Simulation summary

compound; space group; method; bulk modulus [GPa]
ordered GaTe0.25Se0.5S0.25; Pm, No. 6; HSE06+D3(BJ); 36
CsCdBiCl6; P312, No. 149; HSE; 13
ScTi2N3; P-3m1, No. 164; GGA-PBEsol; 270
CaLaAuCu; F-43m, No. 216; SOGGA; 64
RbNaZnO2; C2/c, No. 15; SevenNet-0 (machine-learned potential); 51
Pb2Sn2TeS2Se; Cm; GGA-PBEsol; 54
YAlIn2N4; P-42m, No. 111; GGA-PBEsol; 142
Ti2VPt; P4/mmm; GGA-PBEsol; 182
ordered Cs0.5Rb0.5LiS; P4mm, No. 99; SG4; 21
Hf2NbRh6Zn3; Immm, No. 71; r²SCAN; 208
Mg2Y3Li; P4/mmm, No. 123; MACE-MPA-0 (machine-learned potential); 37
SrAl2Se4; I422, No. 97; PET-OMat-S+D3(BJ) (machine-learned potential); 35